Computed values

tetragonal InPd₁₄Mg in P4/mmm by r2SCAN => ratio of absorption cross-section to particle volume for a small sphere suspended in water at wavelengths of 400 to 700 nm 18 μm²/μm³, ratio of absorption cross-section to particle volume for a small sphere suspended in water at wavelengths of 700 to 1350 nm 3.6 μm²/μm³